First-principles data

Task: estimate the HSE06-D3(BJ)//r2SCAN+rVV10 result for the reaction Hf(NMe2)4 → HfC8H24N4(H)* (in which the surface's O-H bond parts, with what it took from the surface in brackets; Hf(NMe2)4 = tetrakis(dimethylamido)hafnium) at a full inhibitor layer of trimethoxy(phenyl)silane (bound by SiPh(OMe)3 + H* → SiC8H11O2* + CH4O; 2.5 per nm²), less one molecule per cell, on amorphous HfO2 film surface with an areal OH density of 6.7/nm² (supercell area of 1.19 nm²) (remark: not checked against measurements; one patch of a glass that a learned potential made; the reference layer relaxed to a lower form).
Answer: transition-state energy referenced to the reactants at infinite separation -0.44 eV, activation energy from the adsorbed state 0.61 eV and transition-state energy difference between the inhibited and uninhibited surfaces (inhibited − uninhibited, each at its best site) 2.04 eV

Task: estimate the r2SCAN+rVV10//rev-vdW-DF2 result for the reaction CH3CH2CH2* → CH3CHCH2* + H* on Ru(0001) (remark: not checked against measurements).
Answer: reaction energy with each species adsorbed separately -0.60 eV

Q: What does r2SCAN+rVV10 give for a shorted capacitor of tetragonal (P4mm) KNbO3 (001) between TiC(001) electrodes (17 cation planes thick, ending in NbO2, rock-salt TiC strained to fit the film, abrupt single-domain model) (remark: not checked against measurements; the electrode is strained by up to 8.1%)?
A: The perpendicular strain ε_⊥ at the centre of the film, measured from bulk with the same in-plane lattice is -0.5 %.

Task: estimate the transition-state theory on HSE06-D3(BJ)//r2SCAN+rVV10 result for trihydrido(trimethylamine)aluminium adsorbed on methylated amorphous SiO2 with 2.8 Si-CH3/nm² and 1.4 OH/nm² (model of SiOCH) (supercell area of 1.45 nm²) (remark: not checked against measurements; one patch of a glass that a learned potential made; the slab may have a lower form).
Answer: activation energy of non-dissociative desorption at 250 °C (Arrhenius) 0.74 eV, base-10 logarithm of the rate constant for desorption of the intact molecule in s⁻¹ at 150 °C 7.6, base-10 logarithm of the rate constant for desorption of the intact molecule in s⁻¹ at 250 °C 9.3, base-10 logarithm of the rate constant for desorption of the intact molecule in s⁻¹ at 350 °C 10.4 and base-10 logarithm of the rate constant for desorption of the intact molecule in s⁻¹ at 450 °C 11.2

Task: estimate the r2SCAN+rVV10 result for an inhibitor layer of octylphosphonic acid (bound by OctPO3H2 → PC8H18O3* + ½ H2) on bare W(110) (1.48 nm² cell) (remark: this method missed its lab check on layers' densities and losses).
Answer: reaction energy per added molecule from 4 to 4.7 per nm² -2.69 eV

Task: estimate the HSE06 on r2SCAN geometries result for an O atom (bonded to 1 In, 1 Ga and 1 Zn; to 2 In, 1 Ga and 1 Zn without the defect; 3.93 Å from the defect) at interstitial H (charge +1; as a hydroxyl; nearest metals Zn at 2.4 Å, Zn at 2.5 Å, Zn at 2.7 Å, In at 3.1 Å and Ga at 3.4 Å) in amorphous InGaZnO4 of low density (5.53 g/cm³) (remark: such values missed their lab check; a learned potential made the glass; includes a lasting rearrangement of the glass).
Answer: ¹⁷O quadrupolar coupling constant C_Q -4.44 MHz

Task: estimate the DFT-r2SCAN result for an O atom (neighbours In at 2.10 Å (which has 4 O), In at 2.15 Å (6 O), In at 2.26 Å (6 O), In at 2.39 Å (4 O); 2.53 Å from the defect) at interstitial H (charge -1; as H on metal; nearest metals In at 1.8 Å, In at 2.7 Å, In at 2.7 Å, In at 3.1 Å and In at 3.1 Å) in amorphous In-Ga-Zn-O (In:Ga:Zn = 10:1:1) (remark: not checked against measurements; a learned potential made the glass; usually not the lowest form at this charge; without the cell's charged background, about 0.2 eV higher per unit of positive charge; with the core hole its sign may differ).
Answer: initial-state O 1s core-level binding energy shift relative to the O average in the defect-free film 0.63 eV and O 1s BE shift (initial state only, same atom, defective minus pristine) -0.60 eV

Task: estimate the PBEsol on r2SCAN geometries result for Si impurity in Mo2N (I41/amd) (rich conditions defined by equilibrium with the elemental solids or by vacancy formation energies falling to zero, other intermetallic or compound phases disregarded) (remark: the same calculation in r2SCAN missed its lab check; the host's order may not be its lowest; the perfect host can distort, which makes this less sure; may not be converged with the cell's size; this route is in doubt).
Answer: activation energy for Mo-vacancy-mediated diffusion at equilibrium under Mo-rich conditions, referenced to the most stable site 2.75 eV and equilibrium activation energy for diffusion by the Mo vacancy mechanism, relative to its most stable site (N-rich limit) 2.45 eV